{"formula": "N replacing O near the interface of an amorphous Al₂O₃ layer on amorphous InGaZnO₄", "case": "d_int = 2.7 Å (in a-InGaZnO₄, from interface #2)", "xc": "r2SCAN", "remark": "one site in one model; the glass itself may hold the carrier; the defect moves or rebonds away from this site; an unsure charge correction; the same calculation in HSE06 missed its lab check", "trap energy ET − EV for the +5/+4 transition, with respect to the a-InGaZnO₄ valence band [eV]": 0.49}
{"formula": "AlN(10-10) surface with each top-layer Al capped by one NH₂ and each top-layer N by one H", "case": "band of the antisymmetric N-C stretch of CH3 bonded to N (the higher in wavenumber of 2 such; 2 modes per cell) at the reacting site after the step N-H* + Hf(NMe2)4 → N-Hf(NMe2)3* + HNMe2, 0.9 nm² surface cell", "xc": "PBEsol", "remark": "not checked against measurements; the product may have lower forms", "infrared intensity per cell for polarization perpendicular to the surface [km/mol]": 17}
{"formula": "MgZnO2", "sg": "Pmc21", "case": "interstitial Si, an ordered alloy", "xc": "HSE06", "remark": "this charge state isn't settled", "r_min(Si–O), charge state q = +4 [angstrom]": 1.63, "r_min(Si–O), charge state q = +3 [angstrom]": 1.63, "r_min(Si–O), charge state q = +2 [angstrom]": 1.67}
{"formula": "lone N atom on free-standing monolayer h-BN with one B vacancy whose 3 bordering atoms are exchanged for O", "xc": "HSE06-D3(BJ) on r2SCAN+rVV10 geometries", "remark": "barely checked against measurements; a lower state that displaces an atom of the sheet isn't counted", "binding energy at the most stable site (relative to the free atom, positive if bound) [eV]": 0.43}
{"formula": "amorphous GaZnO_x (Ga/Zn = 1/1)", "case": "O atom (bonded to 2 Ga and 1 Zn; 2.97 Å from the defect) at an O vacancy holding two H (charge 0; as two H on metals; the missing O was bonded to 2 Ga and 1 Zn; nearest metals Ga at 1.7 Å, Ga at 2.9 Å, Ga at 3.1 Å, Zn at 3.6 Å and Ga at 3.7 Å)", "xc": "LAK on r2SCAN geometries", "remark": "such values missed their lab check; a learned potential made the glass; includes a lasting rearrangement of the glass", "¹⁷O quadrupole coupling C_Q (eQV_zz/h) [MHz]": 4.79}
{"formula": "Ta2N", "sg": "P-31m", "case": "P trapped at a vacancy of Ta", "xc": "PBEsol on rescaled r2SCAN geometries", "remark": "not checked against measurements; the lowest interstitial has a host atom off its site, which may take a high barrier to reach; in the undisturbed crystal it would dissolve less, bind to vacancies more strongly and perhaps move faster", "common logarithm of the vacancy content per matrix atom that puts half of the P in P–vacancy complexes at 100 °C": -33.5, "common logarithm of the vacancy content per matrix atom that puts half of the P in P–vacancy complexes at 400 °C": -18.8, "common logarithm of the vacancy content per matrix atom that puts half of the P in P–vacancy complexes at 800 °C": -12.0}
{"formula": "H atom adsorbed on Ir(111) at an I precoverage of 2.9 nm⁻²", "case": "supercell area of 1.03 nm²", "xc": "optB88-vdW//rev-vdW-DF2", "remark": "the same calculation in rev-vdW-DF2 missed its lab check on clean surfaces", "H₂(g)-referenced formation energy [eV]": -0.44, "ΔE_ads relative to the clean surface (positive = weaker adsorption) [eV]": 0.04}
{"formula": "the aqueous cleavage of the Si-Ge bond of Si(OH)2F-GeH3 (a cluster model of SiGe) by water", "case": "3 further explicit waters, in pure water, associative path", "xc": "PBE0-D3(BJ)/SMD//B3LYP-D4", "remark": "this method missed its lab check", "relative Gibbs energy of the pre-reactive complex (25 °C, separated reactants as zero) [kJ mol⁻¹]": 4.1, "ΔG‡(TS1) relative to separated reactants (Si–O formation + 2 H transfers, 25 °C) [kJ mol⁻¹]": 57.9, "ΔG of the first intermediate (adduct) vs. separated reactants at 25 °C [kJ mol⁻¹]": 47.1, "ΔG(isolated reactants → transition state 2) for cleavage of the Si–Ge bond at 25 °C [kJ mol⁻¹]": 68.4, "second-intermediate free energy referenced to the free reactants (bond broken, entering group bonded to the centre, 25 °C) [kJ mol⁻¹]": 39.9, "ΔG(TS3, H transfer) vs. separated reactants at 25 °C [kJ mol⁻¹]": 42.8}